When a surface Cu atom (bonded to 9 Cu, and to C of the adsorbate; 0.1 Å above the adsorbate-free surface's top heavy atom; one of 3 alike) beside intact adsorbed CH3 on clean Cu(111) surface (adsorbed at a surface density of 1.14 × 10¹⁴ per cm²) is calculated with r2SCAN on r2SCAN+rVV10 geometries, the ground-state Bader charge of Cu is 0.12 e and the net Bader charge of the core-ionized copper atom, core-hole charge included is 0.62 e.